Simulation summary

Within r2SCAN+D3(BJ)-ATM, K2VBr6 [C2/m] is found to have an average volume per atom of 29.8 Å³/atom.
Within HSE06+D3, Pt2SSe3 [Pm] is found to have an average volume per atom of 20.3 Å³/atom.
Ti8V4Pd3Au [Cm, #8] was studied in DFT (PBEsol), where its average volume per atom equals 14.9 Å³/atom.
Within rVV10, Mg2NiBr6 [C2/m, #12] is found to have an average volume per atom of 25.9 Å³/atom.